Computed values

Ti2Ta8Ru (space group C2/m) by r2SCAN meta-GGA => unsigned quadrupole coupling constant (QCC) of Ru 11.3 MHz, highest nuclear quadrupole resonance frequency of ruthenium 3.17 MHz
Cs4TlCa3Br12 (space group Im-3m) by HSE06 hybrid DFT => magnitude of the largest Tl magnetic moment within atomic spheres 0.28 μ_B
yttrium iridium bromide (Y₆IrBr₁₀) (space group P1̄) by r2SCAN+rVV10 => effective valence band density of states (300 K) 5.6e+19 per cm³, energy separation to the next valence band of the same spin 0.18 eV, energy offset to the valence-band maximum of the other spin channel 0.07 eV
potassium cadmium chloride (K₃CdCl₅) (space group I4/mcm) by r2SCAN+rVV10 => splitting of the top two valence bands 0.06 eV
lithium manganese titanium oxide (Li₄MnTiO₆) (space group C2) by r2SCAN+U => bulk elastic modulus 120 GPa
sodium europium gallium antimonide (Na₃Eu₃GaSb₄) (space group P6₃mc) by r2SCAN+rVV10 => magnetization 0.72 T, P(EF) 88 %
iron niobium vanadium selenide (FeNb₂VSe₁₀) (space group Pm) by r2SCAN+rVV10 => Fe 3d contribution to N(EF) in states per eV per Fe atom 0.57, Nb 4d contribution to N(EF) in states per eV per Nb atom 0.52, V 3d contribution to N(EF) in states per eV per V atom 0.50, Se 4p contribution to N(EF) in states per eV per Se atom 0.23
manganese indium chromium sulfide (MnInCrS₄) (space group Imma) by r2SCAN meta-GGA => largest sphere-integrated spin magnetic moment 4.17 μ_B, min E(other magnetic orders) − min E(altermagnetic orders) -15 meV per magnetic atom
Ti-Fe-Ru-Ir compound TiFeRuIr (space group F4̄3m) by r2SCAN meta-GGA => calculated Eg 0.00 eV
Co2NiIr (space group P2/m) by r2SCAN meta-GGA => N(EF) including spin-orbit coupling 1.02 per eV per atom, binding energy per atom relative to free atoms (SOC included) 5.03 eV atom⁻¹
lanthanum zinc gallium oxide (La₄ZnGaO) (space group Cmcm) by r2SCAN meta-GGA => imaginary dielectric function ε2 (interband only) at 3 eV 8.6, imaginary dielectric function ε2 (interband only) at 5 eV 4.3
strontium cobalt gallium oxide (Sr₂CoGaO₅) (space group Cmc2₁) by HSE06 hybrid DFT => calculated Eg 3.22 eV